First-principles data

compound, system, functional, remark, result
"amorphous multicomponent oxide with In, Ga and Zn cations in a mole ratio of 5:1:6", "O atom (bonded to 2 In and 2 Zn at 1.97 to 2.24 Å), defect-free, quenched sample 6", r2SCAN meta-GGA, such values missed their lab check; a learned potential made the glass, quadrupole coupling C_Q of ¹⁷O 1.88 MHz; field-gradient asymmetry η 0.81
amorphous In-Ga-O with In:Ga = 1:2, "O atom (bonded to 2 In and 2 Ga at 1.84 to 2.32 Å), defect-free, quenched sample 3", r2SCAN meta-GGA, such values missed their lab check; a learned potential made the glass, quadrupole coupling C_Q of ¹⁷O 1.78 MHz; field-gradient asymmetry η 0.27
"amorphous multicomponent oxide with In, Ga and Zn cations in a mole ratio of 1:2:1", "O atom (neighbours Ga at 1.95 Å (which has 4 O), Zn at 2.07 Å (3 O), Zn at 2.09 Å (5 O), In at 2.11 Å (4 O); 2.42 Å from the defect) at an O vacancy (charge 0; the missing O was bonded to 1 In, 1 Ga and 1 Zn; nearest metals Ga at 1.6 Å, Zn at 1.8 Å, In at 2.5 Å, Zn at 3.2 Å and Ga at 3.3 Å)", LAK on r2SCAN geometries, such values missed their lab check; a learned potential made the glass, quadrupole coupling C_Q of ¹⁷O 1.66 MHz; field-gradient asymmetry η 0.41
amorphous In-Zn oxide (In:Zn = 5:1), "O atom (bonded to 4 In at 2.15 to 2.63 Å), defect-free, quenched sample 5", HSE06 on r2SCAN geometries, such values missed their lab check; a learned potential made the glass, quadrupole coupling C_Q of ¹⁷O 3.69 MHz
amorphous Ga-Zn-O with Ga:Zn = 1:5, "O atom (bonded to 1 Ga and 3 Zn; 3.36 Å from the defect) at an O vacancy holding one H (charge +1; as H on metal; the missing O was bonded to 1 Ga and 2 Zn; nearest metals Zn at 1.7 Å, Zn at 1.9 Å, Ga at 2.4 Å, Zn at 2.8 Å and Zn at 2.8 Å)", HSE06 on r2SCAN geometries, such values missed their lab check; a learned potential made the glass, quadrupole coupling C_Q of ¹⁷O 1.96 MHz
amorphous In2O3, "O atom (bonded to 3 In; 2.80 Å from the defect) at interstitial H (charge -1; as a hydroxyl; nearest metals In at 2.6 Å, In at 2.7 Å, In at 2.9 Å, In at 3.2 Å and In at 3.2 Å)", r2SCAN meta-GGA, "such values missed their lab check; a learned potential made the glass; metals trap two of the electrons, and in HSE06 such forms are almost never as stable as charge +1; includes a lasting rearrangement of the glass", quadrupole coupling C_Q of ¹⁷O 5.86 MHz; field-gradient asymmetry η 0.51
amorphous In-Ga-Zn oxide (In:Ga:Zn = 5:1:3), "O atom (bonded to 3 In and 1 Zn; 2.51 Å from the defect) at an O vacancy holding one H (charge +1; as H on metal; the missing O was bonded to 3 In and 1 Zn; nearest metals Zn at 1.9 Å, In at 2.1 Å, In at 2.2 Å, In at 2.8 Å and Zn at 3.0 Å)", HSE06 on r2SCAN geometries, such values missed their lab check; a learned potential made the glass, quadrupole coupling C_Q of ¹⁷O -2.67 MHz
amorphous In-Zn oxide (In:Zn = 2:1), "O atom (bonded to 1 In and 2 Zn; 3.69 Å from the defect) at an O vacancy (charge +2; the missing O was bonded to 3 In; nearest metals In at 2.3 Å, In at 2.7 Å, In at 2.8 Å, Zn at 2.9 Å and Zn at 3.0 Å)", HSE06 on r2SCAN geometries, such values missed their lab check; a learned potential made the glass; includes a lasting rearrangement of the glass, quadrupole coupling C_Q of ¹⁷O -2.38 MHz
"amorphous multicomponent oxide with In, Ga and Zn cations in a mole ratio of 3:1:1", "O atom (bonded to 3 In and 1 Zn; 3.55 Å from the defect) at interstitial H (charge +1; as a hydroxyl; nearest metals Ga at 2.4 Å, Zn at 2.4 Å, Zn at 2.7 Å, In at 3.0 Å and In at 3.2 Å)", r2SCAN meta-GGA, such values missed their lab check; a learned potential made the glass, quadrupole coupling C_Q of ¹⁷O 3.15 MHz; field-gradient asymmetry η 0.43
amorphous In-Ga-O with In:Ga = 1:1, "O atom (bonded to 2 In and 1 Ga at 1.85 to 2.09 Å), defect-free, quenched sample 5", r2SCAN meta-GGA, such values missed their lab check; a learned potential made the glass, quadrupole coupling C_Q of ¹⁷O 5.89 MHz; field-gradient asymmetry η 0.41
amorphous In-Ga-Zn oxide (In:Ga:Zn = 1:4:1), "O atom (bonded to 2 Ga and 1 Zn; 2.91 Å from the defect) at an O vacancy (charge +2; the missing O was bonded to 3 Ga; nearest metals Ga at 2.3 Å, Ga at 2.3 Å, Ga at 2.9 Å, Zn at 3.0 Å and Ga at 3.0 Å)", r2SCAN meta-GGA, such values missed their lab check; a learned potential made the glass; includes a lasting rearrangement of the glass, quadrupole coupling C_Q of ¹⁷O 5.35 MHz; field-gradient asymmetry η 0.70
amorphous In-Ga-O with In:Ga = 1:5, "O atom (bonded to 3 Ga at 1.88 to 1.95 Å) (the lower in coupling of 2 such), defect-free, quenched sample 8", r2SCAN meta-GGA, such values missed their lab check; a learned potential made the glass, quadrupole coupling C_Q of ¹⁷O 4.61 MHz; field-gradient asymmetry η 0.13
amorphous Ga-Zn-O with Ga:Zn = 2:1, "O atom (bonded to 2 Ga and 1 Zn; 3.42 Å from the defect) at an O vacancy (charge 0; the missing O was bonded to 2 Ga and 1 Zn; nearest metals Ga at 1.5 Å, Ga at 1.7 Å, Zn at 2.6 Å, Zn at 3.2 Å and Ga at 3.6 Å)", LAK on r2SCAN geometries, such values missed their lab check; a learned potential made the glass, quadrupole coupling C_Q of ¹⁷O 4.92 MHz
amorphous In-Ga-O with In:Ga = 2:1, "O atom (of a hydroxyl; neighbours In at 2.12 Å (which has 6 O), Ga at 2.17 Å (6 O), In at 2.52 Å (4 O); H at 0.972 Å; 0.97 Å from the defect) at interstitial H (charge -1; as a hydroxyl; nearest metals In at 2.5 Å, Ga at 2.7 Å, In at 2.8 Å, In at 2.8 Å and Ga at 2.9 Å)", HSE06 on r2SCAN geometries, "such values missed their lab check; a learned potential made the glass; it may ionize in a larger cell; metals trap two of the electrons, and in HSE06 such forms are almost never as stable as charge +1; includes a lasting rearrangement of the glass", quadrupole coupling C_Q of ¹⁷O -6.31 MHz; field-gradient asymmetry η 0.18
"amorphous multicomponent oxide with In, Ga and Zn cations in a mole ratio of 2:3:1", "O atom (bonded to 2 Ga and 2 Zn; 3.60 Å from the defect) at interstitial H (charge -1; as H on metal; nearest metals Ga at 1.9 Å, Ga at 2.0 Å, In at 2.0 Å, Zn at 2.6 Å and In at 3.3 Å)", LAK on r2SCAN geometries, such values missed their lab check; a learned potential made the glass; usually not the lowest form at this charge, quadrupole coupling C_Q of ¹⁷O 1.49 MHz
"amorphous multicomponent oxide with In, Ga and Zn cations in a mole ratio of 2:1:2", "O atom (bonded to 2 In and 2 Zn; 3.37 Å from the defect) at interstitial H (charge +1; as a hydroxyl; nearest metals In at 2.6 Å, Zn at 2.7 Å, In at 2.7 Å, Ga at 2.7 Å and In at 3.0 Å)", r2SCAN meta-GGA, such values missed their lab check; a learned potential made the glass, quadrupole coupling C_Q of ¹⁷O -1.14 MHz; field-gradient asymmetry η 0.52
amorphous Ga-Zn-O with Ga:Zn = 1:1, "O atom (bonded to 1 Ga and 2 Zn; 3.44 Å from the defect) at an O vacancy (charge +2; the missing O was bonded to 2 Ga and 1 Zn; nearest metals Zn at 2.5 Å, Ga at 2.9 Å, Ga at 2.9 Å, Zn at 2.9 Å and Ga at 3.1 Å)", HSE06 on r2SCAN geometries, such values missed their lab check; a learned potential made the glass; includes a lasting rearrangement of the glass, quadrupole coupling C_Q of ¹⁷O 5.46 MHz
"amorphous multicomponent oxide with In, Ga and Zn cations in a mole ratio of 4:1:1", "O atom (bonded to 3 In; 2.71 Å from the defect) at interstitial H (charge -1; as H on metal; nearest metals Ga at 1.6 Å, In at 2.8 Å, In at 3.1 Å, In at 3.3 Å and Ga at 3.3 Å)", r2SCAN meta-GGA, such values missed their lab check; a learned potential made the glass; usually not the lowest form at this charge, quadrupole coupling C_Q of ¹⁷O 5.79 MHz; field-gradient asymmetry η 0.88
amorphous In-Ga-O with In:Ga = 3:1, "O atom (bonded to 4 In; 3.57 Å from the defect) at interstitial H (charge -1; as H on metal; nearest metals In at 1.8 Å, Ga at 2.1 Å, In at 2.7 Å, In at 2.9 Å and In at 3.3 Å)", LAK on r2SCAN geometries, "such values missed their lab check; a learned potential made the glass; usually not the lowest form at this charge; the sign means little, as η is near 1", quadrupole coupling C_Q of ¹⁷O 2.28 MHz
amorphous In-Zn-O with In:Zn = 1:1, "O atom (bonded to 2 In and 2 Zn; 2.74 Å from the defect) at an O vacancy holding one H (charge +1; as H on metal; the missing O was bonded to 1 In and 3 Zn; nearest metals In at 1.8 Å, Zn at 2.1 Å, Zn at 2.3 Å, Zn at 3.1 Å and Zn at 3.3 Å)", r2SCAN meta-GGA, such values missed their lab check; a learned potential made the glass; includes a lasting rearrangement of the glass, quadrupole coupling C_Q of ¹⁷O -0.73 MHz; field-gradient asymmetry η 0.75
amorphous In-Zn oxide (In:Zn = 1:5), "O atom (bonded to 4 Zn; 3.04 Å from the defect) at an O vacancy holding one H (charge +1; as H on metal; the missing O was bonded to 4 Zn; nearest metals Zn at 1.9 Å, Zn at 2.0 Å, Zn at 2.2 Å, Zn at 2.3 Å and Zn at 2.7 Å)", LAK on r2SCAN geometries, such values missed their lab check; a learned potential made the glass, quadrupole coupling C_Q of ¹⁷O -3.50 MHz
amorphous Ga-Zn-O with Ga:Zn = 1:2, "O atom (bonded to 2 Ga and 1 Zn; 3.63 Å from the defect) at an O vacancy with one H 2.4 Å away (charge -1; as H on metal; the missing O was bonded to 1 Ga and 3 Zn; the metals nearest to the vacant site are Zn at 1.6 Å, Ga at 1.8 Å, Zn at 2.0 Å, Zn at 2.5 Å and Zn at 3.5 Å)", r2SCAN meta-GGA, "such values missed their lab check; a learned potential made the glass; metals trap two of the electrons, and in HSE06 such forms are almost never as stable as charge +1", quadrupole coupling C_Q of ¹⁷O 5.82 MHz; field-gradient asymmetry η 0.53
"amorphous multicomponent oxide with In, Ga and Zn cations in a mole ratio of 3:2:1", "O atom (bonded to 3 Ga; 3.82 Å from the defect) at interstitial H (charge -1; as H on metal; nearest metals Zn at 1.7 Å, In at 1.8 Å, In at 2.6 Å, In at 3.3 Å and Ga at 3.7 Å)", LAK on r2SCAN geometries, such values missed their lab check; a learned potential made the glass; usually not the lowest form at this charge, quadrupole coupling C_Q of ¹⁷O 5.39 MHz
am-Ga2O3, "O atom (bonded to 3 Ga; 3.29 Å from the defect) at an O vacancy (charge +2; the missing O was bonded to 3 Ga; nearest metals Ga at 2.0 Å, Ga at 2.2 Å, Ga at 2.6 Å, Ga at 3.1 Å and Ga at 3.4 Å)", HSE06 on r2SCAN geometries, such values missed their lab check; a learned potential made the glass, quadrupole coupling C_Q of ¹⁷O 5.14 MHz